First-principles data

When As substituting for Bi in InBi (space group P4/nmm) (1 in 16) is calculated with TM, the DOS near EF (about ±0.4 eV) is 0.339 states/eV per atom.